Calculated properties

Task: estimate the mBEEF result for V_{Sb}⁰ (next to 10 Ti) in CuSb₅Ti₁₀ (space group C2) (periodic cell with 32 atoms).
Answer: density of states within about 0.4 eV of the Fermi energy 0.941 states/eV per atom

Q: What does DFT-HSE06 give for Ag_{Ni} (6-fold site) in Cu₂La₃Ni₇ (space group C2/m) (substitution level 1/21)?
A: The density of states within about 0.4 eV of the Fermi energy is 0.434 states/eV per atom.

Q: What does DFT-HSE06 give for CuGe₂LaNi (space group Cmme)?
A: The density of states within about 0.4 eV of the Fermi energy is 0.320 states/eV per atom.

Q: What does DFT-r2SCAN give for AuMoV₂ (space group P4/mmm)?
A: The density of states within about 0.4 eV of the Fermi energy is 1.046 states/eV per atom.

Q: What does r2SCAN+rVV10 give for AlPt₅ (space group Cmmm)?
A: The density of states within about 0.4 eV of the Fermi energy is 0.684 states/eV per atom.

Q: What does DFT-HSE06 give for CMgScZr₂ (space group P4/mmm)?
A: The density of states within about 0.4 eV of the Fermi energy is 0.411 states/eV per atom.

Q: What does PBEsol+D3(BJ) give for Mg7In (space group P-6m2)?
A: The density of states within about 0.4 eV of the Fermi energy is 0.416 states/eV per atom.

Task: estimate the DFT (LDA) result for Al₃MoTi₄ (space group Cm).
Answer: density of states within about 0.4 eV of the Fermi energy 0.883 states/eV per atom

Task: estimate the DFT-r2SCAN result for TiMoGe (space group Pnma).
Answer: density of states within about 0.4 eV of the Fermi energy 0.500 states/eV per atom

Task: estimate the rMS-RPBEl result for SrAu3Zn2 (space group P6/mmm).
Answer: density of states within about 0.4 eV of the Fermi energy 0.379 states/eV per atom

Q: What does DFT-r2SCAN give for BiGaGe₂Te₅ (space group R3m)?
A: The density of states within about 0.4 eV of the Fermi energy is 0.309 states/eV per atom.

Q: What does DFT-HSE06 give for Co₃CuNi₄ (space group P2/m)?
A: The density of states within about 0.4 eV of the Fermi energy is 0.279 states/eV per atom, the spin polarisation near the Fermi level is -25.03 % and the largest local spin magnetic moment μ_spin is 2.136 μB.